DFT results

ωB97M-V//ωB97X-D3(BJ) run on gas-phase ion-pair formation e⁻ + InBr3(py) → InBr2(py)⁺ + Br⁻ + e⁻, py: pyridine (remark: not checked against measurements) finished: thermodynamic threshold energy at 0 K = 6.51 eV
HSE06-D3(BJ)//r2SCAN+rVV10 run on methylated amorphous SiO2 as a model for SiOCH, with 2.8 Si–CH3 nm⁻² and 1.4 OH nm⁻², reaction O-H* + HfCp(NMe2)3 → O-Hf(NMe2)3* + CpH (HfCp(NMe2)3 = (cyclopentadienyl)tris(dimethylamido)hafnium), 1.45 nm² supercell (remark: r2SCAN+rVV10 missed its lab check on barriers; one patch of a glass that a learned potential made; the slab may have a lower form) finished: activation energy E_a referenced to the adsorbed state = 1.19 eV, apparent activation energy relative to the separated reactants = 0.11 eV